Relaxed structures from a DFT study of N on O's site near the interface of amorphous HfO2 on amorphous In3GaZn2O8

They can include metastable forms and reference structures, such as a clean host or a free molecule. Learned potentials proposed many of the starting structures, and made any amorphous part.

A periodic cell (Ga20Hf80In60NO319Zn40, charge +3), relaxed in HSE06:
520
Lattice="11 11 0 -11 11 0 0 0 26.6804" pbc="T T T"
O -5.783 14.371 0.042
O 4.341 5.884 0.325
In 1.692 9.279 0.259
In 1.747 20.228 0.28
O 4.362 16.754 0.351
O -5.944 10.967 0.518
O 5.041 11.063 0.54
Ga 0.841 4.087 0.745
O 3.459 8.345 0.715
O -7.497 8.271 0.753
Ga 0.814 15.077 0.75
In -1.358 1.838 0.944
O -0.484 5.407 0.913
In -1.36 12.817 0.945
O -0.522 16.379 0.903
O 0.396 7.814 1.126
Zn -5.986 12.785 1.125
Zn 5.063 12.919 1.121
O 0.46 18.736 1.098
O -3.974 5.292 1.441
Zn -4.097 7.37 1.428
Zn 6.919 7.474 1.439
O -3.953 16.395 1.4
O -3.594 9.699 1.488
O 7.453 9.674 1.466
O -2.148 7.363 1.577
O -2.108 18.388 1.602
In -1.402 9.412 1.783
In -1.363 20.417 1.795
O 0.62 2.594 1.91
O 1.948 5.092 1.941
O 0.688 10.251 1.895
In 1.902 11.976 1.914
O 0.574 13.598 1.908
O 0.715 21.167 1.916
In -6.133 9.501 1.997
In 4.809 9.568 1.962
In -9.124 11.914 1.988
Zn -5.237 15.119 2.032
O 1.937 16.057 1.968
In 3.634 6.583 2.104
In 3.671 17.513 2.125
In -2.095 5.264 2.338
Zn 7.21 11.416 2.275
In -2.123 16.278 2.343
Ga 0.724 6.469 2.389
Zn -3.789 11.426 2.357
O 3.552 13.187 2.445
Ga 0.748 17.451 2.414
O -1.767 11.424 2.46
O 9.255 11.419 2.479
O -7.46 13.108 2.479
O -4.579 13.278 2.46
O 6.456 13.298 2.499
Zn 5.945 15.147 2.512
O -1.809 3.202 2.743
O 5.357 7.681 2.743
O -5.605 7.607 2.786
O -1.84 14.237 2.808
O 3.086 10.45 2.934
O -7.886 10.382 2.982
Zn 3.053 3.837 3.227
O 4.631 5.048 3.33
O 2.091 7.38 3.282
Zn 2.994 14.828 3.303
O 2.127 18.326 3.32
O 5.749 10.74 3.543
O 4.59 16.041 3.5
O -0.507 5.974 3.645
O -5.256 10.687 3.596
In 1.497 9.279 3.679
O -0.497 16.941 3.652
In 1.557 20.22 3.76
O -0.769 9.144 3.876
Zn -6.81 11.835 3.901
Zn 4.192 11.876 3.855
Zn 7.801 13.405 3.934
Zn -3.345 13.552 3.909
O -0.696 20.096 3.92
In 0.03 3.313 3.97
In -0.034 14.438 4.015
O -3.098 5.622 4.224
O 0.726 1.226 4.302
O 0.594 12.378 4.341
O -3.079 16.657 4.253
In 9.953 11.127 4.51
In -1.087 11.168 4.496
In 5.758 6.577 4.566
In -1.757 7.402 4.629
In -1.79 18.404 4.62
O 1.855 3.992 4.7
In -5.213 6.578 4.693
O 7.26 8.125 4.796
O 1.82 15.052 4.797
O -3.71 8.088 4.9
O 8.014 11.649 4.923
O -3.039 11.726 4.856
In -4.378 9.919 5.339
In 6.591 9.938 5.303
O 3.418 12.342 5.505
O -1.194 3.589 5.6
O -7.474 12.308 5.606
O 7.062 14.057 5.626
O 3.796 6.927 5.666
O 1.818 9.393 5.728
O -3.969 14.162 5.672
O -1.2 14.778 5.714
Ga -2.899 4.606 5.798
O 3.877 17.983 5.763
O -9.124 9.283 5.852
Ga -2.935 15.712 5.869
In 2.526 5.298 6.142
In 1.473 12.133 6.245
In 2.652 16.329 6.198
O -4.675 5.44 6.336
O 4.698 9.72 6.329
In -9.434 12.022 6.274
O -4.687 16.62 6.311
O -0.951 7.858 6.473
Ga 3.293 8.494 6.488
O -6.196 9.754 6.505
O 10.652 10.992 6.516
O -0.429 11.083 6.55
O -1.156 18.824 6.546
Ga -7.59 8.522 6.653
In -3.362 12.437 6.812
Zn 5.488 14.571 6.807
Zn -5.551 14.672 6.817
Ga 4.201 11.414 6.902
In 7.59 12.415 6.909
Zn 0.22 20.114 6.918
Zn 0.289 9.243 6.971
Ga -6.663 11.481 7.045
O -3.516 10.387 7.177
O 7.412 10.35 7.184
O 3.741 4.269 7.419
O -2.158 5.233 7.403
O 0.965 5.476 7.444
O 5.534 12.557 7.372
O -5.344 12.637 7.543
O 3.805 15.22 7.462
O 1.091 16.635 7.507
In -0.428 3.89 7.625
In -0.297 15.079 7.609
O -2.245 16.263 7.577
Ga -1.695 6.954 7.835
O 0.849 2.178 7.905
O 2.673 11.35 7.912
O 0.763 13.281 7.934
O -8.188 11.262 8.019
Ga -1.944 18.069 7.979
O -1.945 2.254 8.052
Zn 6.095 6.275 8.071
Zn -4.389 5.897 8.178
O 2.726 8.158 8.225
O -2.088 13.251 8.151
O -3.319 7.491 8.485
O -7.967 8.136 8.459
In -0.729 11.639 8.628
In 10.269 11.557 8.552
O 7.447 7.588 8.73
O 6.373 14.907 8.736
O -4.85 15.248 8.658
O 0.405 20.714 8.814
Zn 1.442 6.722 8.909
O 0.42 9.821 8.884
In -3.791 9.423 8.989
In 6.96 9.748 9.086
Zn 1.471 17.771 9.063
O -0.548 7.012 9.283
Zn 2.121 12.974 9.311
In -2.936 14.904 9.268
O -0.649 18.076 9.315
Zn 5.393 12.379 9.388
Zn -8.876 12.976 9.368
In 4.172 4.527 9.472
In 2.57 9.848 9.53
Zn -5.255 12.799 9.544
In 4.342 15.457 9.475
In -8.625 9.848 9.598
O 4.898 10.451 9.556
In -2.968 3.267 9.735
O 9.006 10.029 9.718
O 7.25 12.131 9.72
O -0.893 15.359 9.737
O -0.984 4.206 9.761
O -5.491 6.17 9.81
O 5.15 6.51 9.793
O -1.982 10.108 9.788
O -7.005 13.493 9.887
O 3.943 13.49 9.902
O -4.691 11.018 10.059
O 2.574 5.692 10.227
O 2.811 16.825 10.245
Ga -0.508 8.815 10.278
Ga -0.59 19.832 10.285
O -0.608 1.186 10.509
In -6.869 7.497 10.544
O -0.823 12.317 10.625
O -3.705 13.502 10.599
Ga -1.205 5.889 10.74
O 2.135 11.525 10.715
O 1.286 8.089 10.759
O -4.803 8.629 10.77
O -8.784 11.534 10.77
Ga -1.261 17.01 10.827
O 1.277 19.126 10.752
In 6.914 7.074 10.967
O -3.03 16.246 11.041
In 3.654 7.253 11.109
O 6.558 9.108 11.111
O 1.567 14.07 11.118
O 1.627 3.015 11.166
O -2.946 5.181 11.205
O -7.245 9.393 11.196
In -2.789 11.632 11.168
O -1.88 7.662 11.271
In 8.513 11.534 11.258
In -3.995 6.882 11.379
O -1.949 18.696 11.361
O 3.5 9.225 11.536
Ga 5.098 10.183 11.511
In -0.448 14.214 11.454
In -0.413 3.031 11.56
Ga -5.561 10.209 11.604
O -2.522 2.644 11.754
Zn 0.565 11.446 11.829
Zn -10.3 11.404 11.909
In -7.467 12.939 11.923
In 3.453 12.922 11.917
In 2.057 15.898 11.986
O 4.028 4.099 12.102
In 2.002 4.81 12.11
O -0.27 9.719 12.129
O -0.113 16.379 12.142
O -0.285 20.712 12.1
O -0.157 5.243 12.158
O 5.326 11.918 12.226
Zn -3.76 14.511 12.231
O 3.924 15.003 12.221
O -5.584 12.028 12.361
O -5.884 6.768 12.539
O 5.313 6.81 12.489
O -3.372 10.338 12.734
In 1.251 8.36 12.833
In 1.238 19.326 12.822
Zn -2.993 4.105 12.931
O 7.968 10.68 13.015
O -2.714 12.934 12.999
In -1.959 8.778 13.054
In -1.952 19.814 13.148
O -0.217 1.563 13.175
O 2.548 6.614 13.159
N -1.449 13.521 13.245
Ga 4.929 5.171 13.25
Ga 4.847 16.108 13.302
O -0.504 12.411 13.391
O 2.413 11.96 13.482
O 2.162 17.455 13.459
O -5.823 9.89 13.623
O -8.435 12.031 13.554
O 5.118 9.905 13.681
O -4.553 15.261 13.735
O -3.413 7.485 13.799
O 6.331 15.184 13.797
O -0.401 7.514 13.869
Zn 5.759 8.108 13.929
O 1.109 14.846 13.909
O -0.391 18.584 13.947
O 1.204 3.962 13.952
O 7.598 7.748 14.045
Zn -5.248 8.056 13.954
Hf 6.324 11.42 14.208
Hf -4.584 11.463 14.189
Zn -7.624 10.423 14.31
Zn 3.287 10.393 14.319
Hf 0.169 16.666 14.285
O -1.84 4.569 14.412
Hf -0.084 5.589 14.362
O -8.741 8.792 14.62
Hf 1.183 2.081 14.687
O 2.232 8.744 14.665
Zn 9.782 11.778 14.729
Hf 1.187 13.025 14.743
O 4.275 5.269 14.983
O -5.834 12.942 15.067
O 5.183 12.932 15.091
O 4.231 16.316 15.059
Zn -1.11 11.475 15.181
O -1.519 16.242 15.248
Hf 3.105 6.983 15.346
O 0.636 10.859 15.405
O -10.515 10.974 15.387
O -2.906 11.167 15.377
O 8.068 11.459 15.371
Zn -2.982 17.58 15.434
Hf 3.071 18.001 15.391
Zn -2.813 6.692 15.469
O -0.554 2.457 15.69
O -6.155 8.004 15.662
O 4.874 7.952 15.668
Hf -5.233 14.876 15.711
O 1.432 5.927 15.801
Hf 5.8 14.894 15.774
O -0.467 13.27 15.878
O 1.323 17.021 15.957
O -1.054 5.955 16.236
O -5.141 10.823 16.192
O 5.883 10.772 16.195
O -8.54 13.411 16.237
O 2.485 13.415 16.204
O -7.893 10.737 16.281
O 3.158 10.723 16.288
O -3.52 13.693 16.251
Hf -1.773 3.869 16.442
O -4.078 5.454 16.386
O 7.459 13.804 16.374
O -4.199 16.416 16.435
Hf -1.744 14.662 16.515
Hf -9.632 9.789 16.657
Hf 1.463 9.679 16.76
Hf -6.665 12.241 16.846
Hf 4.363 12.211 16.867
O 7.652 7.88 17.02
O -3.351 7.98 16.958
Hf -5.198 8.947 17.178
Hf 5.814 8.912 17.184
O 2.493 7.812 17.258
Hf -3.278 11.844 17.291
Hf 7.778 11.894 17.307
O -6.274 14.372 17.337
O 2.535 18.845 17.309
O -0.189 8.289 17.389
O 4.67 14.39 17.355
O -0.235 19.178 17.362
O 0.106 4.125 17.606
Hf 0.606 6.39 17.637
O -1.523 10.716 17.638
O 0.149 15.222 17.587
O 9.473 10.661 17.657
Hf 1.974 3.312 17.928
Hf 2.007 14.332 17.904
Hf 0.865 17.547 17.905
O -2.292 15.746 18.117
O -2.387 4.645 18.223
O -1.825 13.12 18.235
O -1.775 2.061 18.251
Hf -3.923 6.02 18.347
Hf -1.953 8.808 18.311
O -5.06 12.266 18.339
O 5.947 12.263 18.34
Hf -1.973 19.776 18.321
O -5.654 7.412 18.431
O 5.336 7.387 18.447
Hf -3.939 17.021 18.365
O -6.49 9.9 18.526
O 4.502 9.875 18.517
O -3.775 10.025 18.496
O 7.218 9.994 18.5
O -9.728 10.672 18.458
O 1.298 10.693 18.498
O 2.166 5.181 18.694
O -7.646 12.91 18.686
O 3.341 12.89 18.673
O 2.26 16.143 18.808
O 0.874 2.119 19.124
O 0.852 13.181 19.082
Hf -0.533 0.553 19.235
Hf -0.527 11.591 19.228
O 5.971 15.828 19.335
Hf -0.971 3.67 19.446
Hf 3.662 8.141 19.448
Hf -7.312 8.16 19.444
Hf -0.92 14.721 19.442
O -4.989 15.785 19.364
O -0.316 5.892 19.507
O -2.644 7.209 19.459
Hf -5.762 13.991 19.47
Hf 5.237 14.009 19.464
O -2.648 18.187 19.5
O -0.275 16.891 19.567
O 1.541 18.669 19.709
O 1.543 7.738 19.772
O -0.976 9.511 19.96
Hf -5.099 10.717 20.032
Hf 5.892 10.693 20.019
O -0.953 20.452 19.971
Hf -8.505 11.681 20.097
Hf 2.499 11.691 20.107
O -4.181 13.421 20.526
O 6.824 13.464 20.516
Hf 1.535 5.788 20.637
O -1.173 1.94 20.713
O -2.286 4.516 20.736
O 3.645 6.524 20.662
O -8.292 9.704 20.729
O -6.493 12.029 20.731
O 4.517 12.041 20.72
O -1.168 12.972 20.68
O -2.303 15.528 20.684
Hf 1.561 16.745 20.747
O 3.639 17.593 20.734
O 2.721 9.742 20.763
O -5.924 9.037 20.911
O 5.06 9.026 20.91
O 0.491 3.992 21.018
O -10.365 11.182 21.001
O 0.623 11.209 20.994
Hf -1.696 6.356 21.137
O 0.488 14.993 21.058
Hf 0.709 9.087 21.187
O -6.689 14.684 21.187
O 4.297 14.705 21.166
Hf -1.688 17.359 21.155
Hf 0.706 20.082 21.205
O -3.664 10.637 21.363
O 7.333 10.631 21.354
O -8.695 12.921 21.724
O 2.291 12.939 21.721
O 0.114 6.987 21.873
O 0.141 17.987 21.898
Hf -3.511 14.502 21.984
Hf 7.496 14.492 22.01
Hf 0.322 2.156 22.087
O -2.965 7.609 22.086
Hf 0.297 13.132 22.097
O -2.937 18.633 22.097
Hf 4.391 5.489 22.271
Hf 4.427 16.495 22.278
O -4.568 5.212 22.404
O -4.585 16.225 22.391
O 2.255 5.63 22.541
Hf -7.089 9.126 22.616
Hf 3.895 9.168 22.618
O 2.277 16.628 22.612
Hf -2.787 9.52 22.653
Hf 8.226 9.549 22.664
Hf -6.839 13.147 22.68
Hf 4.155 13.159 22.661
O 1.962 8.571 22.824
O -0.772 9.399 22.779
O 1.975 19.566 22.823
O -0.754 20.421 22.789
O -2.121 5.377 23.079
O -6.794 11.021 23.127
O 4.226 11.061 23.125
O -2.132 16.373 23.058
O -2.073 13.626 23.237
O -2.097 2.625 23.287
O -6.177 7.376 23.296
O 4.796 7.402 23.272
O -4.792 13.364 23.253
O 6.201 13.363 23.261
O 0.621 0.688 23.729
O 0.592 11.681 23.713
O -6.938 15.042 23.689
O 4.056 15.047 23.659
O 0.434 3.255 23.818
Hf -3.719 6.596 23.816
Hf 1.354 6.872 23.824
O 0.438 14.257 23.816
Hf -3.731 17.61 23.782
Hf 1.368 17.893 23.875
O -2.372 10.915 24.214
O -3.707 8.657 24.264
O 7.298 8.662 24.255
O 8.637 10.925 24.251
Hf -1.266 15.215 24.533
Hf -1.272 4.227 24.556
Hf -3.43 12.688 24.641
O -7.763 12.813 24.588
O 3.204 12.837 24.558
Hf -0.49 10.248 24.68
Hf 7.542 12.716 24.682
Hf -0.465 21.264 24.697
O 3.736 9.244 24.846
O -0.052 5.92 24.916
O -7.255 9.178 24.859
O -4.864 11.221 24.945
O 6.153 11.2 24.947
O -0.067 16.923 24.909
O -5.227 5.803 25.012
O 5.755 5.836 24.991
O 2.828 6.323 25.038
O 2.819 17.315 25.091
O 0.583 8.513 25.239
O 0.612 19.519 25.247
Hf 1.191 1.916 25.267
Hf -6.875 11.091 25.27
Hf 4.143 11.152 25.277
Hf 1.172 12.902 25.259
O -2.983 14.519 25.425
O -2.949 3.516 25.495
O -2.568 6.255 25.486
O -2.584 17.26 25.475
Hf -6.483 7.383 25.619
Hf 4.5 7.451 25.59
Hf 3.844 15.332 25.622
Hf 3.861 4.415 25.651
Hf -3.711 9.912 26.093
Hf 7.326 9.908 26.068
O -0.134 0.584 26.198
O -0.389 3.134 26.21
O -1.709 9.168 26.219
O -0.142 11.562 26.181
O -0.422 14.118 26.191
O -1.675 20.154 26.217
O 2.174 3.545 26.262
Zn -4.252 4.667 26.322
O 2.151 14.51 26.287
Zn -4.109 15.831 26.252
Hf -0.967 7.125 26.364
O 5.271 14.167 26.37
Hf -0.957 18.117 26.377
O 6.056 8.344 26.543
O -8.605 11.285 26.532
O 2.382 11.327 26.507
O -4.928 8.292 26.564
O -3.023 11.974 26.587
O 7.966 11.968 26.633
